DFT results

Within r²SCAN, interstitial fluorine in amorphous InGaZnO₄ quenched at 3 K/ps (fluoride site at q = -1, F–Zn bond lengths 2.06 and 2.08 Å, Fermi level at the CBM, referenced to ½F₂) (remark: a learned potential made the glass; not checked against measurements; one site in one model) is found to have a formation energy in charge state -1 of -2.87 eV.